First-principles data

## trirutile O$_{6}$V$_{2}$W, Mo incorporated on the W sublattice (Mo$_\text{W}$), 1/4 substitution
DFT-r2SCAN results
cell length a: 4.626 Å
cell parameter along the c axis: 8.797 Å
doped-site bond distance d$_{avg}$, averaged over the 6 nearest neighbours: 1.990 Å
ΔV$_{atom}$/V$_{atom}$: -0.512 %

## tetragonal Ga$_{2}$Rh$_{3}$V (P4/mmm)
HSE12s results
density of electronic states g(E) within roughly 0.2 eV on either side of the Fermi level: 0.329 states/eV per atom

## tetragonal Ga$_{3}$NiSr (I4mm)
DFT-HSE06 results
density of electronic states g(E) within roughly 0.4 eV on either side of the Fermi level: 0.397 states/eV per atom
Voigt–Reuss–Hill shear modulus: 35.80 GPa
isotropic Young's modulus in the Voigt–Reuss–Hill (VRH) scheme: 91.41 GPa
stiffness matrix element C11: 121.7 GPa
stiffness matrix element C12: 19.38 GPa
stiffness matrix element C13: 56.80 GPa

## orthorhombic GaIn$_{2}$Mg$_{3}$(010) surface (Cmmm), slab thickness = 13.6 Å
DFT-HSE06 results
work function φ: 3.90 eV